Computed values

Compound; System; Method; Remark; ¹¹⁵In quadrupolar coupling constant C_Q [MHz]
am-InGaZnO4; "In atom (bonded to 6 O; to 5 O without the defect; 3.71 Å from the defect) at an O vacancy (charge +2; the missing O was bonded to 2 Ga and 1 Zn; nearest metals Ga at 2.1 Å, Zn at 2.2 Å, Ga at 2.6 Å, Zn at 3.0 Å and In at 3.2 Å)"; LAK on r2SCAN geometries; "such values missed their lab check, which had only other elements; a learned potential made the glass"; 262